Q: What does r2SCAN+rVV10 give for Au2MoO4 in C222?
A: The net spin moment is 0.00 μ_B/atom.

Task: estimate the r2SCAN+rVV10 result for Se2TeZn3 in #9.
Answer: κ_L along the highest-κ direction at 300 K (r2SCAN, BTE) 11.87 W/m-K

Task: estimate the r2SCAN+rVV10 result for the (201) surface of S4Sn3 in #12.
Answer: surface formation energy 0.22 J/m^2

Task: estimate the r2SCAN, from the Fermi surface result for LiO2Ti in #141.
Answer: mean plasma frequency 2.72 eV